First-principles data

Pd3Zn (Pm-3m, #221) ((001) biaxial strain, ε = +0.75%) was studied in HSE12, where its density of states N(E) averaged over approximately E_F ± 0.2 eV equals 0.641 states/eV per atom, its mean magnitude of the group velocity on the Fermi surface equals 5.025 10⁵ m/s, its E_strain equals -1.895 meV atom⁻¹ and its average in-plane stress (σ_xx + σ_yy)/2 (tensile > 0) equals -1.073 GPa.

Within optB86b-vdW+SOC, Fe3PdO (Pm-3m, #221) (keeping the Fe3PdN lattice) is found to have a density of states N(E) averaged over approximately E_F ± 0.2 eV of 0.871 states/eV per atom, a maximum site-projected spin moment of 2.517 Bohr magnetons and a largest magnitude of the atomic orbital moment μ_L of 0.066 Bohr magnetons.

WZnAl2 (I-4m2) (at 10 GPa) was studied in r2SCAN, where its density of states N(E) averaged over approximately E_F ± 0.2 eV equals 0.115 states/eV per atom.

Within optB88-vdW, InAl3N2P2 (Cm, #8) is found to have a density of states N(E) averaged over approximately E_F ± 0.2 eV of 0.049 states/eV per atom.

HfAuNiZn (F-43m, #216) was studied in r2SCAN, where its density of states N(E) averaged over approximately E_F ± 0.2 eV equals 0.571 states/eV per atom and its mean magnitude of the group velocity on the Fermi surface equals 5.443 10⁵ m/s.

Within SG4, ordered ScAl0.25Ga0.75 (Cm, #8) (10 GPa) is found to have a density of states N(E) averaged over approximately E_F ± 0.2 eV of 1.029 states/eV per atom.

NiCu2Sn4 (C2/m, #12) (uniaxial strain ε = +1% along [001]) was studied in HSE06, where its density of states N(E) averaged over approximately E_F ± 0.2 eV equals 0.277 states/eV per atom.

Ti4O (Pm-3m, #221) was studied in TM, where its density of states N(E) averaged over approximately E_F ± 0.2 eV equals 0.744 states/eV per atom.

Within HSE12s+SOC, BaAgSi (P63/mmc, #194) (keeping the BaCuSi lattice) is found to have a density of states N(E) averaged over approximately E_F ± 0.2 eV of 0.505 states/eV per atom.

Zr2VB4 (Immm, #71) was studied in SCAN, where its density of states N(E) averaged over approximately E_F ± 0.2 eV equals 0.417 states/eV per atom.

Within SCAN, Hf3Sn (P63/mmc, #194) is found to have a density of states N(E) averaged over approximately E_F ± 0.2 eV of 0.738 states/eV per atom.

Within HSE06, TbCu2Al3 (P6/mmm, #191) is found to have a density of states N(E) averaged over approximately E_F ± 0.2 eV of 0.205 states/eV per atom, a near-E_F spin polarization of 9.85 % and a maximum site-projected spin moment of 6.118 Bohr magnetons.

Within optB88-vdW, Mg4IrPdGe2 (P-6m2, #187) is found to have a density of states N(E) averaged over approximately E_F ± 0.2 eV of 0.182 states/eV per atom.

Within mBEEF, Nb2MoRu (Fm-3m, #225) is found to have a density of states N(E) averaged over approximately E_F ± 0.2 eV of 0.472 states/eV per atom and a mean magnitude of the group velocity on the Fermi surface of 3.900 10⁵ m/s.

Within PBEsol, TaCu (Pnma) (on the lattice of TaIr) is found to have a density of states N(E) averaged over approximately E_F ± 0.2 eV of 0.952 states/eV per atom.

Within HSE06, NbTi3C2N2 (I4/mmm, #139) is found to have a density of states N(E) averaged over approximately E_F ± 0.2 eV of 0.269 states/eV per atom.

CdHg2Mn2O5 (R3m, #160) was studied in r2SCAN, where its density of states N(E) averaged over approximately E_F ± 0.2 eV equals 0.168 states/eV per atom, its near-E_F spin polarization equals 56.85 % and its maximum site-projected spin moment equals 4.038 Bohr magnetons.

HfIrCu (Cmcm, #63) (under biaxial strain of +1.6% in the (010) plane, other dimensions fixed) was studied in HSE06, where its density of states N(E) averaged over approximately E_F ± 0.2 eV equals 0.466 states/eV per atom, its E_strain equals 10.62 meV atom⁻¹ and its average in-plane stress (σ_xx + σ_yy)/2 (tensile > 0) equals 6.279 GPa.

Mo5W (P4/mmm, #123) (keeping the Ta5W lattice) was studied in HISS, where its density of states N(E) averaged over approximately E_F ± 0.2 eV equals 0.404 states/eV per atom.

Hf2MnRh (P4/mmm) (+1.6% uniaxial strain along [110]) was studied in PBEsol, where its density of states N(E) averaged over approximately E_F ± 0.2 eV equals 0.316 states/eV per atom, its E_strain equals 2.466 meV atom⁻¹ and its σ_uniaxial (tensile > 0) equals 3.094 GPa.

L21 MnFe2Si (shear strain of +1.2% between the [110] and [001] directions) was studied in HSE06 (remark: doubtful: the cells may be in different spin or electronic states, so their differences needn't come from the stated change), where its density of states N(E) averaged over approximately E_F ± 0.2 eV equals 0.383 states/eV per atom, its near-E_F spin polarization equals -32.72 %, its maximum site-projected spin moment equals 3.728 Bohr magnetons, its E_strain equals -74.61 meV atom⁻¹ and its shearing stress equals -6.375 GPa.

CaAg5In (I-4m2, #119) was studied in PBEsol, where its density of states N(E) averaged over approximately E_F ± 0.2 eV equals 0.371 states/eV per atom.

Within r2SCAN, La4Sc (R-3m) (at 1 GPa) is found to have a density of states N(E) averaged over approximately E_F ± 0.2 eV of 1.479 states/eV per atom.

SrPdSi (P63/mmc) was studied in PBEsol, where its density of states N(E) averaged over approximately E_F ± 0.2 eV equals 0.920 states/eV per atom, its direction-averaged Drude plasma frequency equals 5.242 eV, its ħω_p,ab equals 6.266 eV, its intraband plasma frequency ω_p (E ∥ c) equals 1.977 eV, its ρ × λ (directional average) equals 10.22 10⁻¹⁶ Ω m² and its ρ_0λ within the basal plane equals 7.367 10⁻¹⁶ Ω m².